Calculated properties

Formula; System; Functional; E_surf [J/m²]
barite-type BaO₄Se(100) surface; film 13.7 angstroms in thickness; MACE-MPA-0 (machine-learned potential); 0.58